Pt at the Σ3 (112)[1-10] symmetric tilt grain boundary of bcc Mo, solute coverage of one atom per 0.73 nm² by DFT (PBEsol) (remark: only its sign in r2SCAN was checked against measurements) => Rice-Wang embrittlement energy per solute atom, signed negative for embrittlers and positive for cohesion enhancers, solute at its lowest-energy site on either fracture surface -0.64 eV
S at the Σ9 (111)/(-1-15)[1-10] asymmetric tilt grain boundary in fcc Cu, one solute atom per 1.00 nm² by RPBE (remark: only its sign in r2SCAN was checked against measurements) => Rice-Wang change in work of separation per solute atom, solute left in its as-cleaved position (negative if embrittling) -1.25 eV